## monoclinic niobium oxide diiodide (NbOI2) in C2, #5, -2% uniaxial strain parallel to [001]
PBE+D3(BJ) results
E(ε) − E(0): 3.022 meV/atom
uniaxial stress (+ tensile, − compressive): -1.824 GPa